Computed values

α-cristobalite SiO2(101) with 4.9 Q3 silanols (single Si-OH) per nm², reaction O-HfCl3* + H2O → O-HfCl2(OH)* + HCl (co-reactant's ligand exchange; following O-H* + HfCl4 → O-HfCl3* + HCl; the grafted Hf is bonded to one O and one OH of the surface), surface supercell of 1.63 nm² by r²SCAN+rVV10 (remark: this method missed its lab check on barriers) -> activation energy with respect to the adsorbed reactant 1.03 eV, energy of the transition state above the separated reactants -0.01 eV, reverse activation energy from the adsorbed products 0.00 eV, overall energy barrier including desorption (largest rise from any state to a later one) 1.33 eV
Si(100)-(2×1), with one F on each dimer atom, etch step (*Si)2(*SiF)SiF + H2O(g) → (*Si)2(*SiF)Si(OH) + HF(g) (H2O replacing F), 1.18 nm² cell by HSE06-D3(BJ)//r²SCAN+rVV10 with a ωB97M-V cluster correction (remark: r2SCAN+rVV10 missed its lab check on barriers) -> reaction barrier measured from the adsorbed initial state 1.20 eV, ΔETS vs. isolated reactants 0.65 eV, reverse activation energy relative to the adsorbed products 0.85 eV